Calculated properties

When the reaction O-H* + Y(MeCp)3 → O-Y(MeCp)2* + MeCpH (first ligand exchange) on OH-terminated α-cristobalite SiO2(101), 4.9 single SiOH/nm² (surface supercell of 1.63 nm²) is calculated with r2SCAN+rVV10, the Bader charge of the reacting O atom at the transition state is -1.52 e, the Bader charge of the reacting H atom at the transition state is 0.45 e and the Bader charge of the reacting Y atom at the transition state is 2.03 e.